First-principles data

According to r²SCAN, a (010) slab of FeLiO₄Si [#62] has an ionization energy of 6.0 eV.

According to r²SCAN, a (100) slab of half-Heusler LuPtSb [#216] has a surface energy of 1.3 J/m2.